At the r2SCAN+rVV10 level, Hf0.5Zr0.5O2 with the monoclinic P21/c structure, Ca acceptors on 3.12% of the cation sublattice, O-site vacancies (1.56%) providing charge compensation (Zr16Hf15CaO63 SQS supercell, one configuration, matched to the polar phase's (001) plane at +3% biaxial strain, own lowest-energy orientation) shows an effective coordination number of calcium of 5.9, a mean bond distance of Ca to its bonded neighbours of 2.282 angstrom, an effective coordination number of hafnium of 6.6, a mean bond distance of Hf to its bonded neighbours of 2.128 angstrom, an effective coordination number of zirconium of 6.6 and a mean bond distance of Zr to its bonded neighbours of 2.143 angstrom.

At the r2SCAN+rVV10 level, Hf0.5Zr0.5O2 with the monoclinic P21/c structure, Zn acceptors on 6.25% of the cation sublattice, O-site vacancies (3.12%) providing charge compensation (relaxed lattice parameters and positions (zero stress), one Hf15Zr15Zn2O62 SQS, no configurational averaging) (remark: not checked against measurements) shows an energy relative to the polar orthorhombic Pca2_1 phase of -35.1 meV per formula unit.

At the r2SCAN+rVV10 level, the reaction AsH2C(CH3)3(g) → AsHC(CH3)3* + H* (dissociative adsorption; AsHC(CH3)3 goes to the Ga atom and H to the As atom) at a threefold atom at the trench's edge and the dimer atom that it bears (bare Ga and bare As) on clean GaAs(001)-β2(2×4) (slab model with a 2.55 nm² lateral cell) shows a ZPE correction to the activation barrier, relative to the adsorbed state of -0.10 eV, a ZPE contribution to the saddle-point energy relative to the separated reactants of -0.08 eV, a zero-point correction to E_ads before reaction of 0.02 eV and a zero-point correction to ΔE_rxn, from the separated reactants to the product of 0.00 eV.

At the r2SCAN + T-matrix level, Sn on Mg's site in MgO (Fm-3m) (neutral) (remark: not checked against measurements) shows a resonant frequency of phonon–defect scattering of 3.7 THz.

According to PBEsol (partly with r2SCAN force constants) + T-matrix and Boltzmann transport, a zirconium substitutional on gallium in Ga1 In1 O4 Zn1 (No. 160) (ordered host, 1×10²⁰ defects per cm³ in charge state +1, excluding free-carrier scattering) (remark: the same calculation in r2SCAN missed its lab check on dopants that give free carriers; the defect's scattering is probably a little low; the real, disordered material conducts heat much less well) has an in-plane (⊥ c) lattice thermal conductivity at 300 K of 24.1 W m⁻¹ K⁻¹ and a lattice thermal conductivity along the c axis at 300 K of 18.0 W m⁻¹ K⁻¹.

According to optB88-vdW//r2SCAN+rVV10, the reaction C3H9OSi* + H2 → C3H10OSi + H* at a full inhibitor layer of (dimethylamino)trimethylsilane (bound by SiMe3(NMe2) + H* → SiC3H9* + C2H7N; 2.7 per nm²) on native oxide of molybdenum, modeled as amorphous MoO3 with 4.1 OH per nm² (1.46 nm² of surface per supercell) (remark: r2SCAN+rVV10 missed its lab check on layers' densities and losses; one patch of a glass that a learned potential made) has a reaction energy to the adsorbed products, relative to the separated reactants of 0.82 eV, a ΔE_r for non-interacting reactants going to non-interacting products of 1.63 eV and a gaseous product desorption energy of 0.81 eV.

At the optB88-vdW//PBE0-D3(BJ) level, the gas-phase reaction NbCp(CO)4 → Nb(CO)4 + Cp (remark: not checked against measurements) shows a molar enthalpy of reaction at 298 K of 434.7 kJ mol⁻¹.

At the rev-vdW-DF2 level, the reaction Zr(N(CH3)2)2(Cp)* → Zr(N(CH3)2)(Cp)* + N(CH3)2* on Si-terminated ZrSi2(021) (axes c < a < b) (remark: this method puts whole depositions too far uphill) shows a Δ_rE for separately adsorbed species of -0.84 eV.